[HSE06-D3(BJ)//r2SCAN+rVV10] amorphous SiO2 surface bearing 4.1 OH groups per nm², reaction [C2H3O2]* + Mo(MeCp)(CO)2(NO) → [C2H3O2]Mo(MeCp)(CO)(NO)* + CO (Mo(MeCp)(CO)2(NO) = dicarbonyl(methylcyclopentadienyl)(nitrosyl)molybdenum) at a full inhibitor layer of acetic acid (bound by AcOH + OH* → C2H3O2* + H2O; 3.4 per nm²), less one molecule per cell,, A = 1.45 nm² per cell (remark: not checked against measurements; from a constrained structure, not a true saddle; one patch of a glass that a learned potential made; the slab has a lower form): transition-state energy (relative to the separated reactants) = 0.84 eV, activation barrier (from the adsorbed state) = 1.62 eV
[r2SCAN+rVV10] clean TiN(100), reaction NiCp2 → Ni(C5H5)* + C5H5* (NiCp2 = bis(cyclopentadienyl)nickel) at a full inhibitor layer of aniline (bound by aniline → C6H6N* + ½ H2; 4.5 per nm²), less one molecule per cell,, A = 1.78 nm² per cell (remark: not checked against measurements; from a constrained structure, not a true saddle): transition-state energy (relative to the separated reactants) = 3.01 eV, activation barrier (from the adsorbed state) = 3.70 eV, shift of the transition-state energy by the inhibitor (inhibited less uninhibited surface, each at its best site) = 4.40 eV
[r2SCAN+rVV10] W(110), with half a layer of O in threefold hollows (2×1), reaction MoCl5 → MoCl4* + Cl* at a full inhibitor layer of (dimethylamino)trimethylsilane (bound by SiMe3(NMe2) → SiC3H9* + C2H6N*; 1.2 per nm²), 1.70 nm² cell (remark: not checked against measurements): transition-state energy (relative to the separated reactants) = -1.62 eV, reaction energy (from the separated reactants to the adsorbed products) = -2.57 eV
[rev-vdW-DF2//r2SCAN+rVV10] bare Ru(0001), reaction [C8H17S]* + Ru(EtCp)2 → EtCp* + [C8H17S]Ru(EtCp) (Ru(EtCp)2 = bis(ethylcyclopentadienyl)ruthenium) at a full inhibitor layer of 1-octanethiol (bound by OctSH → C8H17S* + ½ H2; 5.7 per nm²), 1.57 nm² cell (remark: not checked against measurements; an inhibitor lifts off the surface, over an unknown barrier; from a constrained structure, not a true saddle): transition-state energy (relative to the separated reactants) = 7.98 eV, activation barrier (from the adsorbed state) = 8.35 eV
[ωB97M-V//r2SCAN+rVV10] amorphous HfO2 with 6.7 OH per nm², reaction HfCl4 → HfCl3* + Cl* at a full inhibitor layer of butyl(dimethylamino)dimethylsilane (bound by SiMe2(nBu)(NMe2) + H* → SiC6H15* + C2H7N; 2.5 per nm²), less one molecule per cell,, 1.19 nm² cell (remark: not checked against measurements; an unconfirmed saddle; one patch of a glass that a learned potential made): transition-state energy (relative to the separated reactants) = -0.39 eV, activation barrier (from the adsorbed state) = 1.41 eV, shift of the transition-state energy by the inhibitor (inhibited less uninhibited surface, each at its best site) = 2.16 eV
[optB88-vdW//r2SCAN+rVV10] pristine Cu(111), reaction [C6H6N]* + RuCpEt(CO)2 → Et* + [C6H6N]Ru(C5H5)(CO)2 (RuCpEt(CO)2 = dicarbonyl(cyclopentadienyl)(ethyl)ruthenium) at a full inhibitor layer of aniline (bound by aniline → C6H6N* + ½ H2; 5.4 per nm²), A = 1.48 nm² per cell (remark: not checked against measurements; a surface atom is drawn up, over an unknown barrier; an inhibitor lifts off the surface, over an unknown barrier; from a constrained structure, not a true saddle): transition-state energy (relative to the separated reactants) = 2.48 eV, activation barrier (from the adsorbed state) = 3.11 eV